| Crystal | Method | Closest Cu contact distance at the base of the step [angstrom] | q_B at the foot of the step [e] | Unsigned Hirshfeld atomic spin moment at the foot of the step [μB] |
|---|---|---|---|---|
| single Pt atom adsorbed at a close-packed step of Cu(100) | r²SCAN+rVV10 | 2.47 | -0.58 | 0.00 |